- a 5-layer stack of WS2 in AbA BcB CaC AcA CaC stacking, sites lettered from the bottom, anions in capitals: HSE06 on r2SCAN+rVV10 geometries (remark: not checked against measurements) valence-band maximum (VBM) at Γ vs. vacuum above the slab -5.545 eV, fraction of the VBM probability density in layer 1 from the bottom 3 %, fraction of the VBM probability density in layer 2 from the bottom 21 %, fraction of the VBM probability density in layer 3 from the bottom 39 %, fraction of the VBM probability density in layer 4 from the bottom 30 %, fraction of the VBM probability density in layer 5 from the bottom 7 %
- Ab Bc-stacked BN bilayer at 0° twist, ε_biaxial = -4%, registry given bottom first, anions in caps: r2SCAN+rVV10 (remark: not checked against measurements) valence band maximum at the K point with respect to the top-surface vacuum level -5.801 eV, fraction of the VBM probability density in layer 1 from the bottom 100 %, fraction of the VBM probability density in layer 2 from the bottom 0.00 %